DFT results

ordered InP0.5As0.5 (space group P3m1)
functional: PET-OMAD-S+D3(BJ) (machine-learned potential)
elastic modulus C44: 23.37 GPa
Poisson's ratio from the Hill-averaged bulk and shear moduli: 0.316
polycrystalline longitudinal sound velocity: 4.320 km/s
speed of sound (shear waves, polycrystal): 2.243 km/s
Debye temperature from elastic constants: 252.3 K